DFT results

Calculations on an isolated sheet of PtS₂Se₂Zr (+3.2% biaxial strain in its plane) with DFT-PBEsol (remark: doubtful) yield an electron affinity χ of 5.25 eV.
Calculations on a sheet of In2Sb2STe5 with optB88-vdW (remark: doubtful) yield an electron affinity χ of 5.14 eV.
With WC, we obtain for an isolated sheet of SSeSn an electron affinity χ of 5.29 eV.
Calculations on an isolated sheet of Se₂W (+4% biaxial strain in its plane) with rSCAN yield an electron affinity χ of 4.37 eV.